DFT results

| Compound | Space group | Theory | Remark | Mixing enthalpy with respect to R3m Hg2Zn3Se4Te and R3m Hg2Zn3S4Te [meV atom⁻¹] |
|---|---|---|---|---|
| Hg2Zn3Se2S2Te | Pm | HSE06 | doubtful: it includes the strain energy of another functional's geometry | 4.096 |